Q: What does DFT (r2SCAN) give for Sn substituting for Nb (site 1 of 5) in TaNb5N6 (Cm) (1 in 15)?
A: The electronic DOS in a window of about ±0.4 eV centered on the Fermi energy is 0.229 states/eV per atom.

Q: What does DFT (r2SCAN) give for molybdenum replacing titanium in monoclinic TaTiSi4 (C2) (on 1 of 5 sublattice sites)?
A: The electronic DOS in a window of about ±0.4 eV centered on the Fermi energy is 0.381 states/eV per atom.

Q: What does revPBE give for trigonal Si2CGe (P3m1)?
A: The electronic DOS in a window of about ±0.4 eV centered on the Fermi energy is 0.211 states/eV per atom.

Q: What does DFT (PBEsol) give for arsenic replacing phosphorus (next to 6 Hf and 3 Ru) in trigonal RuHfP (P31m) (on 1 of 9 sublattice sites)?
A: The electronic DOS in a window of about ±0.4 eV centered on the Fermi energy is 0.498 states/eV per atom.

Q: What does DFT (PBE) give for silicon replacing tungsten in orthorhombic WHfO4 (Cmmm) (on 1 of 4 sublattice sites)?
A: The electronic DOS in a window of about ±0.4 eV centered on the Fermi energy is 0.484 states/eV per atom.

Task: estimate the GFN1-xTB (tight binding) result for a neutral selenium vacancy defect (site 1 of 3) in trigonal Mo3NbS5Se3 (P3m1) (supercell of 36 atoms).
Answer: electronic DOS in a window of about ±0.4 eV centered on the Fermi energy 0.334 states/eV per atom

Task: estimate the DFT (PBE) result for monoclinic LaBa3As2 (C2/m).
Answer: electronic DOS in a window of about ±0.4 eV centered on the Fermi energy 0.770 states/eV per atom

Q: What does DFT (PBEsol) give for titanium replacing tungsten (site 1 of 7) in monoclinic W7TaN8 (Pm) (on 1 of 14 sublattice sites)?
A: The electronic DOS in a window of about ±0.4 eV centered on the Fermi energy is 0.437 states/eV per atom.